an m-HfO2 (-101) slab in vacuum (P21/c, 8 cation layers) (with 1 HF taken up on each face per 35 Å² cell) was studied in r2SCAN+rVV10 (remark: not checked against measurements), where its average Bader charge on the cations of cation plane 1, counting inwards from the surface (mean of the two sides) equals 2.65 e, its average Bader charge on the cations of cation plane 2, counting inwards from the surface (mean of the two sides) equals 2.66 e, its average Bader charge on the cations of cation plane 3, counting inwards from the surface (mean of the two sides) equals 2.65 e and its average Bader charge on the cations of cation plane 4, counting inwards from the surface (mean of the two sides) equals 2.65 e.
a free-standing (010) slab of polar orthorhombic (Pca21) Hf0.5Zr0.5O2 with 6 cation layers (polar axis c, Hf and Zr in alternate planes, at +3% biaxial strain, bare) was studied in r2SCAN+rVV10 (remark: not checked against measurements), where its average Bader charge on the cations of cation plane 1, counting inwards from the surface (mean of the two sides) equals 2.57 e, its average Bader charge on the cations of cation plane 2, counting inwards from the surface (mean of the two sides) equals 2.66 e and its average Bader charge on the cations of cation plane 3, counting inwards from the surface (mean of the two sides) equals 2.68 e.
an isolated TiO2(100) slab of 8 cation layers cleaved from bulk anatase (I41/amd) (2×1 cell, with 7 HF taken up on each face per 72 Å² cell) was studied in r2SCAN+rVV10 (remark: not checked against measurements), where its average Bader charge on the cations of cation plane 1, counting inwards from the surface (mean of the two sides) equals 2.39 e, its average Bader charge on the cations of cation plane 2, counting inwards from the surface (mean of the two sides) equals 2.36 e, its average Bader charge on the cations of cation plane 3, counting inwards from the surface (mean of the two sides) equals 2.36 e and its average Bader charge on the cations of cation plane 4, counting inwards from the surface (mean of the two sides) equals 2.36 e.
a free-standing (101) slab of polar orthorhombic (Pca21) ZrO2 with 8 cation layers (polar axis c, with 1 × (F⁻ added on the positive face and H⁺ added on the negative face) per 37 Å² cell) was studied in r2SCAN+rVV10 (remark: not checked against measurements), where its average net cation charge from Bader analysis in cation layer 1, counted from the face with positive bound charge equals 2.63 e, its average net cation charge from Bader analysis in cation layer 2, counted from the face with positive bound charge equals 2.67 e, its average net cation charge from Bader analysis in cation layer 3, counted from the face with positive bound charge equals 2.68 e, its average net cation charge from Bader analysis in cation layer 4, counted from the face with positive bound charge equals 2.68 e, its average net cation charge from Bader analysis in cation layer 5, counted from the face with positive bound charge equals 2.68 e and its average net cation charge from Bader analysis in cation layer 6, counted from the face with positive bound charge equals 2.68 e.